Simulation summary

1. Cr3Pd2(110) slab [I4/mmm], 5.9 Å film: PBEsol (remark: doubtful: the cells may be in different spin or electronic states, so their differences needn't come from the stated change) electron work function 4.9 eV
2. La2RhAs2(11-20) slab [P63/mmc], 4.2 Å film: PET-MAD-S 1.6 (machine-learned potential) surface energy 1.0 J m-2
3. Ta3AlB8 [P6/mmm]: PBEsol density of states within about 0.4 eV of the Fermi energy 0.243 states/eV per atom
4. ordered Mg0.25Hg0.75Se0.25Te0.75(11-20) slab [R3m], 9.1 Å film: r²SCAN+D4 calculated min. direct gap 1.259 eV
5. HfAuAl [F-43m], Au_{Al}^0 center, 48-atom cell, from the pure elements: HSE06 (remark: doubtful: it includes the strain energy of another functional's geometry) E_form 1.9 eV
6. Ca2Pt6Pd2P [Cm], Ag substituting for Pt (8-fold site), 1 in 18: HSE06 density of states within about 0.4 eV of the Fermi energy 0.351 states/eV per atom
7. NbMoN2 [P-31m]: r2SCAN (remark: doubtful) mixing enthalpy with respect to P63/mmc MoN and P63/mmc NbN -17.18 meV/atom
8. ordered Ga0.75Al0.25BN2 [Cm], V_{Ga}^0 center (site 1 of 2), 32-atom cell: HSE06 (remark: doubtful: the moment doesn't fit the electron count, so bands are partly filled on this k-mesh) calculated largest spacing between adjacent energy levels near the Fermi level 1.508 eV, calculated gap between the highest occupied and lowest unoccupied levels 0.000 eV, net spin magnetisation per cell 2 μB, largest on-site spin moment 0.581 μB